Computed values

According to r2SCAN, a neutral Pd-on-Mg antisite (next to 7 Mg and 7 Pd) in Mg4Pd3 [R-3] (28-atom cell) has a density of electronic states g(E) within roughly 0.4 eV on either side of the Fermi level of 0.377 states/eV per atom. According to HSE06, a neutral O vacancy (site 2 of 3) in NaSrTa2O6 [Cmmm] (30-atom cell) has a density of electronic states g(E) within roughly 0.4 eV on either side of the Fermi level of 0.197 states/eV per atom.